Calculated properties

PBEsol predicts that HP-LaPdSn (remark: without LO-TO splitting) has a highest-frequency Γ mode without LO–TO splitting of 174 cm-1.
DD-RSH-CAM gives Li2BaHfO4 [#121] a calculated E_gap of 7.2 eV.